Calculated properties

Q: What does PBEsol on r²SCAN geometries give for the (111) intrinsic stacking fault in a zinc-blende Ga$_{0.5}$Al$_{0.5}$Sb random alloy (no solute redistribution) (remark: the same calculation in r2SCAN missed its lab check)?
A: The SFE is 31.1 mJ/m².

Task: estimate the ωB97M-V//ωB97X-D3(BJ) result for gaseous HfCpMe⁻ (anion of: (cyclopentadienyl)(methyl)hafnium).
Answer: 2S+1 (ground state) 2